Computed values

The ligand transfer F* + TiCl4 → Cl* + TiFCl3, which hands Cl to a top Zn atom (originally bonded to 4 F and 1 O) on fluorinated w-ZnO(10-10) (11.9 F/nm²) (surface area of 1.34 nm² per cell) was studied in r2SCAN+rVV10 (remark: the saddle covers only part of the step; the surface is metastable, as it has a lower form), where its Cl-Zn distance at the transition state (a bond that the reaction forms) equals 2.36 Å, its Ti-F distance at the transition state (a bond that the reaction forms) equals 2.18 Å, its Ti-Cl distance at the transition state (a bond that the reaction breaks) equals 2.66 Å, its F-Zn distance at the transition state (a bond that the reaction breaks) equals 2.06 Å and its lower bound on the transition state's imaginary frequency equals 43 cm-1.